a shorted capacitor of polar (Pca21) HfO2 (001) between Si-ended WSi2(001) electrodes (8 cation planes thick, tetragonal WSi2 strained to fit the film, abrupt single-domain model, polarization counted from cubic fluorite, polarized from bottom to top, with one O moved from the film's outermost layer into the electrode at the bottom interface, one per 52 Å², neutral cell, planes counted from the interface that the polarization points away from) was studied in r2SCAN+rVV10 (remark: not checked against measurements), where its defect-induced band shift in cation layer 7 with respect to the Fermi level equals -0.04 eV and its defect-induced band shift in cation layer 8 with respect to the Fermi level equals -0.02 eV.
a capacitor at V = 0 (film: wurtzite Al0.67Sc0.33N (0001), both electrodes: TiN (111) with Ti termination) (8 cation planes thick, ordered alloy with zigzag chains of the rarer cation, rock-salt TiN strained to fit the film, abrupt single-domain model, polarized from bottom to top, with one added N atom in the layer of cation plane 7 from the bottom, one per 55 Å², neutral cell, planes counted from the interface that the polarization points away from) was studied in r2SCAN+rVV10 (remark: not checked against measurements; the electrode is strained by up to 5.6%; the defect may be spread over several sites), where its defect-induced band shift in cation layer 7 with respect to the Fermi level equals -0.54 eV and its defect-induced band shift in cation layer 8 with respect to the Fermi level equals -0.48 eV.